{"compound": "surface reaction MoO(OH)Cl2_ads → MoOCl2_ads + OH_ads over Mo(110)", "method": "harmonic transition-state theory on RPBE//rev-vdW-DF2", "remark": "the saddle has no imaginary mode on a rigid slab; further bonds break past the saddle", "base-10 logarithm of the forward reaction rate constant in s⁻¹ at 200 °C": 10.4, "base-10 logarithm of the forward reaction rate constant in s⁻¹ at 300 °C": 10.8, "base-10 logarithm of the forward reaction rate constant in s⁻¹ at 400 °C": 11.2, "log10 of the site-normalized backward rate constant in s⁻¹ at unit coverages, 300 °C": 6.5}
{"compound": "reaction Rh(C2H4)2(Cp)* → Rh(cyclo[CCHCHCHCH])(C2H4)2* + H* on Rh(211)", "method": "harmonic transition-state theory on RPBE//rev-vdW-DF2", "remark": "the barrier may be far too high, as the path may not begin at the reactant's lowest pose; only an estimate, as no saddle converged", "base-10 logarithm of the forward reaction rate constant in s⁻¹ at 200 °C": 8.5, "base-10 logarithm of the forward reaction rate constant in s⁻¹ at 300 °C": 9.4, "base-10 logarithm of the forward reaction rate constant in s⁻¹ at 400 °C": 10.1, "log10 of the site-normalized backward rate constant in s⁻¹ at unit coverages, 300 °C": -4.8, "log10 γ at 300 °C, γ = reaction probability per gas-surface collision": -7.0}
{"compound": "splitting of an adsorbed C2H4 molecule into 2 CH2 adspecies on Ni(111)", "method": "harmonic transition-state theory on RPBE//rev-vdW-DF2", "base-10 logarithm of the forward reaction rate constant in s⁻¹ at 200 °C": 2.1, "base-10 logarithm of the forward reaction rate constant in s⁻¹ at 300 °C": 4.0, "base-10 logarithm of the forward reaction rate constant in s⁻¹ at 400 °C": 5.3, "log10 of the site-normalized backward rate constant in s⁻¹ at unit coverages, 300 °C": 7.7, "log10 γ at 300 °C, γ = reaction probability per gas-surface collision": -10.5}
{"compound": "surface reaction CH2N(CH2)CHC(CH2)O_ads → CH2NCHC(CH2)O_ads + CH2_ads over Cu(111)", "method": "harmonic transition-state theory on rev-vdW-DF2", "remark": "this method missed its lab check on barriers", "base-10 logarithm of the forward reaction rate constant in s⁻¹ at 200 °C": -0.5, "base-10 logarithm of the forward reaction rate constant in s⁻¹ at 300 °C": 2.1, "base-10 logarithm of the forward reaction rate constant in s⁻¹ at 400 °C": 3.9, "log10 of the site-normalized backward rate constant in s⁻¹ at unit coverages, 300 °C": 5.4}